DFT results

* Cu₂AgIn (Fm-3m): r²SCAN intraband plasma frequency 8.96 eV, rms electron group velocity at EF 13.5 ×10⁵ m/s, resistivity–mean free path product (ρλ) 8.32 ×10⁻¹⁶ Ω m²
* PtCrSnO₆ (P4₂nm): r²SCAN m(Pt) -0.05 Bohr magnetons, m(Cr) 1.85 Bohr magnetons
* α-zinc pyrovanadate: r²SCAN magnitude of e²qQ/h at the V site 4.01 MHz, highest V NQR frequency 0.839 MHz
* Hf2Rh3Al (P-3m1): r²SCAN wavelength of the reflectance dip 520 nm, R_min at the reflectivity dip 38 %